Simulation summary

1. In2CaBa2Sb4 (C2/m, No. 12), (0 1 0)-oriented surface, 10.2 Å thick layer: r2SCAN meta-GGA calculated Eg 0.0 eV
2. Mo2W2Ta3 (Fmmm, No. 69): PBEsol+DMFT calculated Eg 0.0 eV
3. In4SnTe5 (I4/mmm), (100) surface, 6.6 Å film: optB88-vdW calculated Eg 0.0 eV
4. W3Se4STe (P1, No. 1): rev-vdW-DF2 calculated Eg 0.8 eV
5. CdBe2Se3 (Fdd2, No. 43), (0 1 0)-oriented surface, 11.6 Å thick layer: PBEsol+D3 calculated Eg 2.4 eV
6. Al2Ni2Y (I4/mmm, No. 139), (1 0 0)-oriented surface, 3.9 Å thick layer: HSE06 hybrid DFT calculated Eg 0.0 eV
7. NbW2Mo (Fm-3m): HSEsol+SOC calculated Eg 0.0 eV
8. CdLiCsTe2 (I-4m2, No. 119), (1 0 0)-oriented surface, 6.9 Å thick layer: DFT (PBEsol) calculated Eg 1.3 eV
9. TaSiTe (P4/nmm, No. 129), two-dimensional structure, layer count 3: HSE06+D3(BJ) calculated Eg 0.0 eV
10. ordered Zn0.5Cd0.5O2 (P2_1/c, No. 14): TASK calculated Eg 3.1 eV
11. HfGeO4 (I41/a), (101) surface, 8.8 Å film: HSE06 hybrid DFT calculated Eg 5.0 eV
12. YbRu2Si2 (I4/mmm), (100) surface, 8.3 Å film: HSEsol calculated Eg 0.0 eV